First-principles data

hydroxylated (0001) slab of hexagonal La2O3 (OH coverage: 10.0 nm⁻²), Cl atom (bonded to La of the surface; accepting 4 H bonds from O; one of 2 alike) of reacted SiH2Cl2 (split into SiH2 (on O) and 2 × Cl (on La)), adsorbed at a surface density of 0.83 × 10¹⁴ per cm² | r2SCAN on r2SCAN+rVV10 geometries (remark: one of several forms of this termination; the surface is metastable, as it has a lower form; other products may be lower) | Cl Bader charge (ground state) -0.75 e
bare wurtzite ZnO(10-10), Cl atom (in BCl2; bonded to B, and to Zn of the surface) of reacted BCl3 (split into BCl2 (on O and Zn) and Cl (on Zn)), coverage 0.75 per nm² | r2SCAN on r2SCAN+rVV10 geometries (remark: other products may be lower) | Cl Bader charge (ground state) -0.68 e | Cl Bader charge (core-hole state, incl. hole charge) 0.03 e | adsorbate Bader electron gain in the core-hole state (overstates charge transfer) 0.21
CdTe, Cl(Te)-P(Te), charge 0, atom: Cl with 3 Cd at 2.77 to 2.81 Å, part of the defect | r²SCAN | net Bader charge on Cl in the ground state -0.69 e
monoclinic ZrO2, Cl(O)-La(Zr), charge 0, on the O site with 3 Zr at 2.05 to 2.16 Å, atom: Cl with 3 Zr at 2.46 to 3.00 Å, 10 O at 2.60 to 3.13 Å and 1 La at 2.80 Å, part of the defect | r²SCAN | net Bader charge on Cl in the ground state -0.70 e
Nb (Im-3m), Cl–vacancy complex, Cl in 5-fold Nb coordination | r²SCAN | q_Bader(Cl) -0.95 e | QTAIM atomic basin volume of Cl 17.7 Å^3
TiSi2 (Cmcm), interstitial chlorine (Cl(i)) diffusion, kick-out of Si by Cl, highest saddle point for 3D diffusion, Cl coordinated by 3 Si and 4 Ti, host Si atoms displaced from their lattice sites | r²SCAN | q_Bader(Cl) -0.98 e | QTAIM atomic basin volume of Cl 16.1 Å^3
clean α-Al2O3(0001) slab, Cl atom (bonded to Nb; Cl-Nb 2.44 Å) of intact adsorbed NbCl5, adsorbed at a surface density of 0.73 × 10¹⁴ per cm² | r2SCAN on r2SCAN+rVV10 geometries (remark: at best metastable, as a reacted form is lower; less sure, as electrons probably drifted into a level that the hole pulls down) | Cl Bader charge (core-hole state, incl. hole charge) 0.08 e | adsorbate Bader electron gain in the core-hole state (overstates charge transfer) 0.30
θ-TaN(0001), with a full layer of NH in the places of the next N, Cl atom (in ClMoO2; bonded to Mo; accepting 2 H bonds from N) of the adsorbed product of the step N-H* + MoO2Cl2 → N-MoO2Cl* + HCl, adsorbed at a surface density of 1.12 × 10¹⁴ per cm² | r2SCAN on r2SCAN+rVV10 geometries (remark: an idealized termination; the program warned about the relaxation's electronic state; the product may have lower forms) | Cl Bader charge (ground state) -0.57 e | Cl Bader charge (core-hole state, incl. hole charge) 0.03 e | adsorbate Bader electron gain in the core-hole state (overstates charge transfer) 0.61
hydroxylated (001) surface of monoclinic HfO2 with 7.6 bridging OH groups per nm², Cl atom (bonded to Al, and to Hf of the surface) of intact adsorbed AlCl3, adsorbed at a surface density of 0.95 × 10¹⁴ per cm² | r2SCAN on r2SCAN+rVV10 geometries (remark: at best metastable, as a reacted form is lower) | Cl Bader charge (ground state) -0.78 e | Cl Bader charge (core-hole state, incl. hole charge) 0.00 e | adsorbate Bader electron gain in the core-hole state (overstates charge transfer) 0.14
clean Co(0001), Cl atom (bonded to 3 Co of the surface) of the adsorbed product of the step WCl5 → WCl4* + Cl*, adsorbed at a surface density of 1.19 × 10¹⁴ per cm² | r2SCAN on r2SCAN+rVV10 geometries (remark: the program warned about the relaxation's electronic state; the product may have lower forms) | Cl Bader charge (ground state) -0.53 e | Cl Bader charge (core-hole state, incl. hole charge) -0.03 e | adsorbate Bader electron gain in the core-hole state (overstates charge transfer) 0.62
OH-terminated α-cristobalite SiO2(101) bearing 4.9 single Si–OH groups per square nanometer, Cl atom (in Cl3V; bonded to V) of the adsorbed product of the step O-H* + VCl4 → O-VCl3* + HCl, adsorbed at a surface density of 0.61 × 10¹⁴ per cm² | r2SCAN on r2SCAN+rVV10 geometries (remark: the product may have lower forms) | Cl Bader charge (ground state) -0.48 e | Cl Bader charge (core-hole state, incl. hole charge) 0.11 e | adsorbate Bader electron gain in the core-hole state (overstates charge transfer) 0.22
clean Rh(111), Cl atom (in Cl2OW; bonded to W, and to Rh of the surface) of reacted WOCl4 (split into Cl2OW (on Rh) and 2 × Cl (on Rh)), adsorbed at a surface density of 1.01 × 10¹⁴ per cm² | r2SCAN on r2SCAN+rVV10 geometries (remark: other products may be lower) | Cl Bader charge (ground state) -0.47 e | Cl Bader charge (core-hole state, incl. hole charge) -0.01 e | adsorbate Bader electron gain in the core-hole state (overstates charge transfer) 0.74
clean W(110), Cl atom (in Cl4W; bonded to W, and to 2 W of the surface) of reacted WCl6 (split into Cl4W (on W) and 2 × Cl (on W)), adsorbed at a surface density of 0.88 × 10¹⁴ per cm² | r2SCAN on r2SCAN+rVV10 geometries (remark: other products may be lower) | Cl Bader charge (ground state) -0.62 e | Cl Bader charge (core-hole state, incl. hole charge) -0.10 e | adsorbate Bader electron gain in the core-hole state (overstates charge transfer) 0.64
4H-SiC, Cl(C)-V(C), 4H polytype, charge +3, on the C site with 4 Si at 1.89 Å and the C site with 4 Si at 1.88 to 1.90 Å, atom: Cl with 4 Si at 2.24 to 2.61 Å, part of the defect | r²SCAN (remark: the vacancy's electrons may be shared out unevenly) | net Bader charge on Cl in the ground state -0.91 e
clean Ag(111), Cl atom (in Cl4Mo; bonded to Mo, and to 2 Ag of the surface) of the adsorbed product of the step MoCl5 → MoCl4* + Cl*, adsorbed at a surface density of 0.87 × 10¹⁴ per cm² | r2SCAN on r2SCAN+rVV10 geometries (remark: may be in another magnetic state; the product may have lower forms) | Cl Bader charge (ground state) -0.57 e | Cl Bader charge (core-hole state, incl. hole charge) -0.02 e | adsorbate Bader electron gain in the core-hole state (overstates charge transfer) 0.68
Ir(111) slab with a p(2×2) array of O adatoms in threefold fcc positions (¼ monolayer), Cl atom (bonded to Mo; one of 2 alike) of intact adsorbed MoOCl4, adsorbed at a surface density of 0.98 × 10¹⁴ per cm² | r2SCAN on r2SCAN+rVV10 geometries (remark: at best metastable, as a reacted form is lower) | Cl Bader charge (ground state) -0.45 e | Cl Bader charge (core-hole state, incl. hole charge) 0.07 e | adsorbate Bader electron gain in the core-hole state (overstates charge transfer) 0.73 | max–min spread in initial-state Cl 2p3/2 chemical shifts among like atoms 0.15 eV